First-principles data

When Cu on Au's site at the coherent twin boundary on (111) in Au in Fm-3m (relative to its site in the bulk) is calculated with PBEsol on rescaled r2SCAN geometries (VASP) (remark: not checked against measurements), the site energy ΔE in a hexagonal (ABA) stacking environment, 0.0 Å from the central plane of the planar defect is 0.017 eV and the site energy ΔE in a cubic (ABC) stacking environment, 2.4 Å from the central plane of the planar defect is 0.011 eV. We ran RPBE on rescaled r2SCAN geometries (VASP) on Mo on Al's site at the coherent twin boundary on (111) in Al3Sc in Pm-3m (a mirror twin, relative to its site in the bulk) (remark: not checked against measurements) and found that its E_site at d = 0.0 Å from the fault center (neighbors: 8 Al, 4 Sc) is -0.101 eV and its E_site at d = 2.3 Å from the fault center (neighbors: 8 Al, 4 Sc) is -0.024 eV. We ran PBEsol on rescaled r2SCAN geometries (VASP) on interstitial Na at the antiphase boundary on (110) in GaP in F-43m (after sliding sideways from the ideal structure, charge +1, relative to its lowest site in the bulk) (remark: not checked against measurements) and found that its E_site at d = 1.0 Å from the fault center (neighbors: 5 Ga, 5 P) is -0.010 eV and its E_site at d = 2.9 Å from the fault center (neighbors: 4 Ga, 6 P) is -0.098 eV. We ran r2SCAN (VASP) on Mn replacing In at the coherent twin interface with (111) twin plane in cubic InP in F-43m (polar rotation twin boundary, defect charge -1, with respect to the same defect in the bulk on the lower-energy side) (remark: not checked against measurements; a relaxation didn't converge; uncertain by about 0.005 eV from the potential step across the fault) and found that its site energy E_site in hexagonal (ABA) stacking at a distance of 1.3 Å from the central plane of the fault in the anion-face direction is 0.005 eV, its site energy at 2.1 Å from the fault center toward the cation face (cubic stacking) is 0.022 eV, its site energy at 4.7 Å from the fault center toward the anion face (cubic stacking) is -0.001 eV and its site energy at 5.6 Å from the fault center toward the cation face (cubic stacking) is 0.016 eV. When the Li interstitial at an extrinsic (111) SF in cubic AsGa in F-43m (charge state +1, relative to its most stable bulk site on the lower-energy side of the polar fault) is calculated with r2SCAN (VASP) (remark: not checked against measurements; uncertain by about 0.005 eV from the potential step across the fault), the site energy E_site for a position adjacent to 4 Ga and 6 As, offset 0.4 Å from the middle of the fault toward the anion-polar face is 0.111 eV, the E_site (0.4 Å from the fault midplane toward the cation face, neighbors: 4 As) is -0.021 eV, the site energy E_site for a position adjacent to 3 As and 3 Ga, offset 3.3 Å from the middle of the fault toward the anion-polar face is -0.013 eV, the site energy E_site for a position adjacent to 3 As and 3 Ga, offset 4.9 Å from the middle of the fault toward the cation-polar face is 0.523 eV, the relative energy of the site coordinated by 4 As, 6.2 Å from the fault centre towards the anion-terminated face is -0.009 eV and the site energy E_site for a position adjacent to 4 Ga and 6 As, offset 10.2 Å from the middle of the fault toward the anion-polar face is 0.143 eV. When Pd replacing Ag at the coherent twin interface with (111) twin plane in cubic Ag in Fm-3m (ΔE = E(site) − E(bulk site)) is calculated with RPBE on rescaled r2SCAN geometries (VASP) (remark: not checked against measurements), the site energy ΔE in a hexagonal (ABA) stacking environment, 0.0 Å from the central plane of the planar defect is 0.011 eV and the site energy ΔE in a cubic (ABC) stacking environment, 2.4 Å from the central plane of the planar defect is 0.006 eV. When the solute Si on the (111) surface of Co in Fm-3m (unreconstructed, with the B step (close-packed, with a triangular microfacet), on the vicinal (332) surface with terraces 11.3 Å wide, one Si per 7.3 Å of step, relative to Si in place of a top-layer Co atom in the terrace's middle) is calculated with DFT-PBEsol (remark: not checked against measurements), the relative energy of the solute on a step-edge Co lattice site is -0.10 eV, the site energy for substitution of a top-layer Co atom at the foot of the step is 0.45 eV, the site energy as a step-attached adatom (extra Co atom referenced to the bulk) is 0.49 eV and the energy of the terrace adatom site, with the extra Co atom at its bulk chemical potential is 1.43 eV. When interstitial lithium at an intrinsic stacking fault on the (111) plane of cubic C in Fd-3m (q = +1, with respect to the lowest-energy site in the bulk) is calculated with r2SCAN (VASP) (remark: not checked against measurements), the site energy at 1.0 Å from the fault center with 6 C neighbors is -1.038 eV, the site energy at 2.9 Å from the fault center with 4 C neighbors is -0.016 eV, the site energy at 3.4 Å from the fault center with 4 C neighbors is -0.009 eV and the site energy at 4.9 Å from the fault center with 4 C neighbors is -0.002 eV. When substitutional O on the Sb site at the (111) intrinsic stacking fault in cubic AlSb in F-43m (+1 charge state, referenced to the corresponding bulk site on the energetically favored side of the polar fault) is calculated with r2SCAN (VASP) (remark: not checked against measurements; uncertain by about 0.005 eV from the potential step across the fault), the site energy E_site in hexagonal (ABA) stacking at a distance of 0.5 Å from the central plane of the fault in the anion-face direction is -0.029 eV, the E_seg (hexagonal stacking, 3.1 Å from the fault midplane toward the cation face) is -0.038 eV, the site energy at 4.0 Å from the fault center toward the anion face (cubic stacking) is 0.029 eV and the site energy at 11.2 Å from the fault center toward the anion face (cubic stacking) is 0.007 eV.